Simulation summary

| formula | case | functional | remark | result |
|---|---|---|---|---|
| gaseous WCl2Br2 | name: dibromodichlorotungsten | G0W0@ωB97X-D3(BJ)//ωB97X-D3(BJ) | not checked against measurements | ionisation energy of occupied level 7, counted from the highest, degenerate levels grouped 12.5 eV; ionisation energy of occupied level 8, counted from the highest, degenerate levels grouped 12.8 eV; ionisation energy of occupied level 9, counted from the highest, degenerate levels grouped 13.1 eV; ionisation energy of occupied level 10, counted from the highest, degenerate levels grouped 13.2 eV; ionisation energy of occupied level 11, counted from the highest, degenerate levels grouped 13.5 eV; ionisation energy of occupied level 12, counted from the highest, degenerate levels grouped 13.7 eV |
| gaseous Au(OH) | name: hydroxogold | G0W0@ωB97X-D3(BJ)//ωB97X-D3(BJ) | not checked against measurements | ionisation energy of occupied level 7, counted from the highest, degenerate levels grouped 15.7 eV; ionisation energy of occupied level 8, counted from the highest, degenerate levels grouped 29.4 eV |